C2F3N in P21/c, No. 14 (under an applied pressure of 1.5 GPa) was studied in r2SCAN+rVV10+SOC, where its mean electron effective mass equals 2.64 electron masses.
Ba2SBr2 in R-3m, No. 166 was studied in BEEF-vdW, where its mean electron effective mass equals 0.87 electron masses.
C2H12Al2N2 in P21/c, No. 14 was studied in rVV10, where its mean electron effective mass equals 0.98 electron masses.
Within DFT-r2SCAN, GaAlSTeSe in P1, No. 1 ((100) plane strained biaxially by -0.5%) is found to have a mean electron effective mass of 0.33 electron masses.
SrLa2ZrO6 in R-3, No. 148 was studied in LAK, where its mean electron effective mass equals 0.62 electron masses.
ordered Na0.8Li0.2I in R-3m, No. 166 was studied in DFT-r2SCAN, where its mean electron effective mass equals 0.29 electron masses.
Within DFT-PBEsol, K3Nb2S11 in C2/c, No. 15 (remark: doubtful: the differences between the cells may be largely numerical noise or rounding) is found to have a mean electron effective mass of 3.80 electron masses.
Within HSE06+D3, ordered In0.5Ga0.5S0.25Se0.75 in Pm, No. 6 is found to have a mean electron effective mass of 0.18 electron masses.
cubic bismuth pyrostannate ((110) plane strained biaxially by +2%) was studied in HLE16, where its mean electron effective mass equals 4.80 electron masses.
Within TM, ZrPt2Se6 in C2/m, No. 12 ((001) plane strained biaxially by -2.4%) is found to have a mean electron effective mass of 0.40 electron masses.
Within DFT-PBEsol, CuZnHgBS4 in I-4, No. 82 is found to have a mean electron effective mass of 0.17 electron masses.
Within DFT (LDA), Ba3As2S8 in P-3m1, No. 164 ((0001) plane strained biaxially by +1.5%) is found to have a mean electron effective mass of 0.41 electron masses.
C18H10S4 in P-1, No. 2 (under an applied pressure of 4 GPa) was studied in r2SCAN+rVV10, where its mean electron effective mass equals 0.72 electron masses.
Within rVV10, C18H10F2N2 in P21/c, No. 14 (remark: doubtful) is found to have a mean electron effective mass of 2.34 electron masses.
Within DFT-r2SCAN, TlSr2BiO5 in Immm, No. 71 is found to have a mean electron effective mass of 1.42 electron masses.
Within r2SCAN+D4, tetragonal CHN in I4mm (at 1 GPa) (remark: doubtful) is found to have a mean electron effective mass of 1.61 electron masses.
Within TASK, silicon(IV) sulfide in I4/mcm, No. 140 is found to have a mean electron effective mass of 0.91 electron masses.
MgPb4SSe4 in I4/m (+1% biaxial strain in the (001) plane, other dimensions held) was studied in DFT-PBEsol, where its mean electron effective mass equals 0.19 electron masses.
Cu3Bi3Te5Se in Cm, No. 8 was studied in DFT-r2SCAN, where its mean electron effective mass equals 0.09 electron masses.
Within vdW-DF2, ordered AlSBr0.25Cl0.25I0.5 in P1, No. 1 (remark: doubtful) is found to have a mean electron effective mass of 0.59 electron masses.
Within DFT-r2SCAN, Ca3HfMn2O9 in P-3m1, No. 164 (in the Sr3HfMn2O9 lattice) (remark: doubtful) is found to have a mean electron effective mass of 0.63 electron masses.
Within DFT (LDA), SnTeS4 in P2/m, No. 10 is found to have a mean electron effective mass of 0.42 electron masses.
Within HSE06+D3, SiI3At in Pmn21, No. 31 is found to have a mean electron effective mass of 1.69 electron masses.
Within DFT (LDA), C4H6Cl10Si4 in P-1, No. 2 (under an applied pressure of 8 GPa) is found to have a mean electron effective mass of 0.98 electron masses.